Calculations on the reaction [C5H7O2]* + Mo(NtBu)2(NMe2)2 → NMe2* + [C5H7O2]Mo(NtBu)2(NMe2)* (Mo(NtBu)2(NMe2)2 = bis(tert-butylimido)bis(dimethylamido)molybdenum) at a full inhibitor layer of acetylacetone (enol) (bound by Hacac + OH* → C5H7O2* + H2O; 3.6 per nm²), less one molecule per cell, on a-Al₂O₃ with an OH site density of 7.2 sites/nm² (A = 1.11 nm², P = 10 Pa) with transition-state theory on r²SCAN+rVV10 (remark: not checked against measurements; a lower path may exist; crowded by its periodic images; one patch of a glass that a learned potential made; the product can fall back, so it assumes a further step that takes 1 s; the slab has a lower form; with estimated vibrations) yield a log10 of the site-normalized net reaction rate in s⁻¹ at 150 °C, with competing channels neglected of -29.3, a log10 of the site-normalized net reaction rate in s⁻¹ at 250 °C, with competing channels neglected of -27.5 and a log10 of the site-normalized net reaction rate in s⁻¹ at 350 °C, with competing channels neglected of -26.4.
With transition-state theory on rev-vdW-DF2//r²SCAN+rVV10, we obtain for the reaction N-H* + MoCl5 → N-MoCl4* + HCl at a full inhibitor layer of acetylacetone (enol) (bound by Hacac + NH2* → C5H7O2* + NH3; 3.4 per nm²) on amorphous Si₃N₄ surface with 4.3 NH₂ nm⁻² and 4.3 NH nm⁻² (A = 1.16 nm², P = 10 Pa) (remark: not checked against measurements; from a constrained structure, not a true saddle; its edge-sharing tetrahedra may be unusually reactive; one patch of a glass that a learned potential made; the final products' energy is unknown; the slab has a lower form; with estimated vibrations) a log10 of the site-normalized net reaction rate in s⁻¹ at 250 °C, with competing channels neglected of -49.8, a log10 of the site-normalized net reaction rate in s⁻¹ at 400 °C, with competing channels neglected of -39.2 and a log10 of the site-normalized net reaction rate in s⁻¹ at 550 °C, with competing channels neglected of -32.4.
Calculations on the reaction O-H* + Hf(NMe2)4 → O-Hf(NMe2)3* + HNMe2 (Hf(NMe2)4 = tetrakis(dimethylamido)hafnium) at a full inhibitor layer of acetic acid (bound by AcOH + OH* → C2H3O2* + H2O; 3.4 per nm²) on a-SiO₂ with an OH site density of 4.1 sites/nm² (A = 1.45 nm², P = 10 Pa) with transition-state theory on r²SCAN+rVV10 (remark: not checked against measurements; from a constrained structure, not a true saddle; one patch of a glass that a learned potential made; the slab has a lower form; with estimated vibrations) yield a log10 of the site-normalized net reaction rate in s⁻¹ at 150 °C, with competing channels neglected of -6.8, a log10 of the site-normalized net reaction rate in s⁻¹ at 250 °C, with competing channels neglected of -6.5 and a log10 of the site-normalized net reaction rate in s⁻¹ at 350 °C, with competing channels neglected of -6.3.
With transition-state theory on ωB97M-V//r²SCAN+rVV10, we obtain for the reaction O-[C3H9Si]* + HfCpCl3 → O-Hf(C5H5)Cl2* + [C3H9Si]Cl (HfCpCl3 = trichloro(cyclopentadienyl)hafnium) at a full inhibitor layer of (dimethylamino)trimethylsilane (bound by SiMe3(NMe2) + H* → SiC3H9* + C2H7N; 2.5 per nm²), less one molecule per cell, on a-HfO₂ with an OH site density of 6.7 sites/nm² (A = 1.19 nm², P = 10 Pa) (remark: not checked against measurements; one patch of a glass that a learned potential made; with estimated vibrations) a log10 of the site-normalized net reaction rate in s⁻¹ at 150 °C, with competing channels neglected of -15.6, a log10 of the site-normalized net reaction rate in s⁻¹ at 250 °C, with competing channels neglected of -11.0 and a log10 of the site-normalized net reaction rate in s⁻¹ at 350 °C, with competing channels neglected of -9.7.